{"formula": "K2Cu2Si3C", "sg": "I4mm", "xc": "PBEsol", "remark": "doubtful: the cell and its end members may not have kept one structure", "mixing energy relative to KCuC2 and KCuSi2 in the P4/mmm structure [meV atom⁻¹]": 136.0}